Calculated properties

* tetragonal TmNi2B2C (space group I4/mmm): r2SCAN occupation n_5d per Tm atom 2.0, barycentre of the filled part of the Tm 5d band referenced to the Fermi energy -4.31 eV, occupation n_3d per Ni atom 8.7, barycentre of the filled part of the Ni 3d band referenced to the Fermi energy -2.68 eV, occupation n_2p per B atom 2.6, barycentre of the filled part of the B 2p band referenced to the Fermi energy -5.04 eV